cubic WNi<sub>3</sub> in #223, substitutional platinum on the nickel site, 16.7% Pt
functional: DFT (r2SCAN)
density of states within about 0.4 eV of the Fermi level: 0.385 states/eV per atom

tetragonal MgTiPd in #129, neutral vacancy on the titanium sublattice, 54-atom cell
functional: DFT-PBEsol
density of states within about 0.4 eV of the Fermi level: 0.657 states/eV per atom

Nb<sub>2</sub>AlC MAX phase in #194, substitutional palladium on the niobium site, 1 in 16
functional: TM
density of states within about 0.4 eV of the Fermi level: 0.395 states/eV per atom

CaHf3Pd12 in P4/mmm, neutral Hf vacancy (site 2 of 2), 32-atom cell
functional: DFT (r2SCAN)
density of states within about 0.4 eV of the Fermi level: 0.528 states/eV per atom

hexagonal Mn<sub>4</sub>AlSnC<sub>2</sub> in #187
functional: HISS
remark: not the ground state
density of states within about 0.4 eV of the Fermi level: 0.293 states/eV per atom
spin polarisation near the Fermi level: 17.37 %
largest spin moment on one atom: 3.468 μB

tetragonal PtNi<sub>4</sub> in #87, neutral interstitial hydrogen atom, 30-atom cell
functional: DFT (r2SCAN)
density of states within about 0.4 eV of the Fermi level: 1.095 states/eV per atom
spin polarisation near the Fermi level: -72.63 %
net spin moment of the cell: 20.69 μB
largest spin moment on one atom: 0.850 μB

orthorhombic Ca<sub>2</sub>Cu<sub>3</sub>O<sub>5</sub> in #65, substitutional yttrium on the calcium site, 1 in 8
functional: HSEsol
density of states within about 0.4 eV of the Fermi level: 0.179 states/eV per atom

tetragonal PdPtNi<sub>2</sub>Ge<sub>2</sub> in #99, substitutional gallium on the germanium site (next to 4 Ni, 1 Pd and 4 Pt), 1 in 8
functional: hybrid DFT (HSE06)
density of states within about 0.4 eV of the Fermi level: 0.121 states/eV per atom

MoPt2-type WPt<sub>2</sub>
functional: DFT (LDA)
density of states within about 0.4 eV of the Fermi level: 0.522 states/eV per atom

orthorhombic Y<sub>2</sub>Ir<sub>3</sub>PdGa<sub>4</sub> in #21, substitutional cobalt on the iridium site (4-fold site), 1 in 9
functional: hybrid DFT (HSE06)
density of states within about 0.4 eV of the Fermi level: 0.425 states/eV per atom

cubic TaRhCu<sub>4</sub> in #216
functional: r²SCAN-L
density of states within about 0.4 eV of the Fermi level: 0.404 states/eV per atom

B11 TiAu, substitutional rhenium on the gold site, 1 in 16
functional: DFT-PBEsol
remark: doubtful: the average over energy may be far from the value at the Fermi level itself, and can even change the other way
density of states within about 0.4 eV of the Fermi level: 0.689 states/eV per atom